Computed values

## amorphous phase of InGaZnO4 (270 K/ps quench), Zn atom (bonded to 5 O at 1.94 to 2.19 Å), defect-free, quenched sample 8
r2SCAN results
remark: such values missed their lab check; a learned potential made the glass
⁶⁷Zn quadrupole coupling C_Q (eQV_zz/h): -22.8 MHz
η (EFG): 0.67